## tetragonal MgHgCdZnTe₄ [I-4, No. 82]
the study of doping limits (r2SCAN, against HSE06's band edges) results
p-type doping limit above the valence-band top: -0.02 eV
n-type doping limit below the conduction-band bottom: 0.17 eV

## orthorhombic Rb₆Al₃H₄F₁₁ [Pmmm, No. 47]
HSE06 results
calculated band gap: 4.8 eV

## trigonal YRhMoO₆ (10-12) [P-31c, No. 163]
r²SCAN results
adsorption energy of H2O on a metal or metalloid ion: -1.58 eV
adsorption energy of NH3 on a metal or metalloid ion: -1.71 eV
adsorption energy of H2O on a metal or metalloid ion less that of NH3: 0.13 eV

## Na3SrNb4O12 [P42mc], (100) surface
r²SCAN results
surface energy: 1.1 J/m2

## L12 TiNi3 [Pm-3m]
r²SCAN results
magnetic moment: 0.0 μB/atom

## HgCdBe2Se4 [I-4]
r2SCAN+rVV10 results
magnetic moment: 0.0 μB/atom

## orthorhombic Ga₂TiO₅ [Pnma, No. 62]
r²SCAN results
shear modulus: 77 GPa
Young's modulus: 203 GPa

## monoclinic GaAl(NH₃)Se₃ [P2₁, No. 4]
rev-vdW-DF2 results
calculated excess of a free layer's least direct gap over its band gap: 0.00 eV
depth of a free layer's highest filled level below the vacuum's: 3.28 eV
step in the vacuum level across a free layer: 0.00 eV
calculated excess of a free layer's band gap over the crystal's: 0.08 eV
net moment of a free layer: 0 μB per nm²

## Mg2Au3TaO6 [C2/m]
HSE06 results
calculated least direct gap: 2.11 eV

## monoclinic SrH₂Te₂O₈ [P2₁/c, No. 14]
r²SCAN results
magnetic moment: 0.0 μB/atom

## HfZrO4 [Pc], (111) surface
r²SCAN results
surface energy: 1.4 J/m2

## trigonal CaMg₂Be₂Mo₂N₆ [P-3m1, No. 164]
r²SCAN results
volume: 9 Å³/atom

## tetragonal Y₂BiO₂ [I4/mmm, No. 139]
r2SCAN+D4 results
shear modulus: 38 GPa
Young's modulus: 97 GPa

## orthorhombic LaY₂TaO₇ [Cmcm, No. 63]
HSE06 results
calculated band gap: 5.3 eV

## monoclinic BaSr₃In₂O₆Cl₂ [Pm, No. 6]
HSE06 results
calculated least direct gap: 3.16 eV
calculated band gap with spin-orbit coupling: 3.08 eV

## tetragonal Sr₂MgTeO₆ [I4/m, No. 87]
r²SCAN results
magnetic moment: 0.0 μB/atom

## Sr3CuO2(O2)2 [P21/c]
r2SCAN+U+rVV10 results
largest atomic moment: 0.57 μB
magnetisation: 0.00 T
lead of parallel spins over the best other order: -156.3 meV per magnetic atom

## YOs3Be2Al6 [P6/mmm]
r²SCAN results
bulk modulus: 159 GPa

## tetragonal Ca₃Os₄Si₄ [I4/mmm, No. 139]
r²SCAN results
bulk modulus: 86 GPa

## hexagonal MgRh₂Ga (10-11) [P6₃/mmc, No. 194]
r²SCAN results
surface energy: 1.5 J/m2

## ScIn(NH2)S2Cl [P21/m], (001) surface
HSE06, as a correction to r2SCAN+rVV10 results
ionisation energy by HSE06 at the most stable face: 6.83 eV
electron affinity by HSE06: 4.28 eV

## tetragonal Li₄OCl₂ [I4/mmm, No. 139]
r2SCAN, harmonic results
lowest optical phonon at Γ (negative if imaginary) by r2SCAN: 125 cm⁻¹
highest phonon at Γ without the LO shift by r2SCAN: 600 cm⁻¹
lowest phonon among the waves that double the cell (negative if imaginary) by r2SCAN: -69 cm⁻¹
most imaginary phonon (negative, or 0 if there is none) by r2SCAN: -69 cm⁻¹
top of the phonon spectrum by r2SCAN: 671 cm⁻¹

## rhombohedral LaB₂C [R-3m, No. 166]
PBEsol results
density: 5.69 g/cm³
energy above competing phases: 27 meV/atom
states at Fermi level: 0.34 per eV per atom

## triclinic Ca₆PtI₁₀ [P-1, No. 2]
r2SCAN+rVV10 results
volume: 38 Å³/atom